r2SCAN+rVV10 predicts that Bi2ZnTiO6 (Cm) has a heat of formation of -2.01 eV atom⁻¹.
r2SCAN+U gives CaV5O7 (P21/m) a heat of formation of -2.48 eV atom⁻¹.
r2SCAN+rVV10 predicts that Hg3BrF (Imm2) has a heat of formation of -0.65 eV atom⁻¹.
DFT (r2SCAN) predicts that Li4TcH5 (I4/m) has a heat of formation of -0.40 eV atom⁻¹.
DFT (r2SCAN) gives Y2CoAs (Amm2) a heat of formation of -0.87 eV atom⁻¹.
DFT (r2SCAN) predicts that La2InSn9 (P4/mmm) has a heat of formation of -0.30 eV atom⁻¹.
DFT (r2SCAN) predicts that SrMg6In6 (Immm) has a heat of formation of -0.23 eV atom⁻¹.
DFT (r2SCAN) predicts that Mg5Zn6 (Cmmm) has a heat of formation of -0.10 eV atom⁻¹.
DFT (r2SCAN) gives WRh2Pd (Pmmn) a heat of formation of -0.18 eV atom⁻¹.
r2SCAN+rVV10 predicts that C11H15N3OS (P-1) has a heat of formation of -0.14 eV atom⁻¹.
DFT (r2SCAN) predicts that Ba3CaZn4 (P4/mmm) has a heat of formation of -0.17 eV atom⁻¹.
DFT (r2SCAN) gives RhCuGe (P4/nmm) a heat of formation of -0.32 eV atom⁻¹.
r2SCAN+rVV10 gives Na3Bi2CrSe6 (C2/m) a heat of formation of -0.90 eV atom⁻¹.
r2SCAN+U+rVV10 predicts that RbPuTiCl6 (C2/c) has a heat of formation of -2.18 eV atom⁻¹.
DFT (r2SCAN) gives Sc2Mg2Zn (I4/mmm) a heat of formation of -0.18 eV atom⁻¹.
DFT (r2SCAN) gives TiNbSb (I4/mmm) a heat of formation of -0.47 eV atom⁻¹.
r2SCAN+rVV10 gives CsLiCl2 (P4/nmm) a heat of formation of -2.23 eV atom⁻¹.
r2SCAN+rVV10 predicts that LiTl2CmCl6 (P-1) has a heat of formation of -1.95 eV atom⁻¹.
r2SCAN+U predicts that SrCo(AsO4)(OH) (P212121) has a heat of formation of -1.97 eV atom⁻¹.
DFT (r2SCAN) gives BaSrNb4O12 (P4/mmm) a heat of formation of -3.04 eV atom⁻¹.
DFT (r2SCAN) gives Cr3Rh5 (Amm2) a heat of formation of -0.15 eV atom⁻¹.
r2SCAN+rVV10 predicts that Sr6SbP2Cl3 (C2/m) has a heat of formation of -1.92 eV atom⁻¹.
DFT (r2SCAN) gives V6Fe5Ni (Immm) a heat of formation of -0.05 eV atom⁻¹.
DFT (r2SCAN) gives MgPtZn2 (I4/mmm) a heat of formation of -0.54 eV atom⁻¹.